Simulation summary

| Crystal | Space group | Case | Functional | Result |
|---|---|---|---|---|
| HfZrTi2Si4 | Pm, no. 6 | -1.5% axial strain in the [001] direction | PBE | lattice constant a 5.175 Å; lattice constant b 3.742 Å; lattice constant c 6.678 Å; density 6.137 g/cm³; mean distance to the nearest neighbour 2.546 Å; shortest distance from Hf to its first shell of neighbours 2.673 Å |
| HfZr2TiO8 | I-4, no. 82 | (001)-plane biaxial strain: +2% | r2SCAN | lattice constant a 5.125 Å; lattice constant c 10.32 Å; density 6.574 g/cm³; mean distance to the nearest neighbour 1.991 Å; shortest distance from O to its first shell of neighbours 1.867 Å; longest distance from O to its first shell of neighbours 2.214 Å |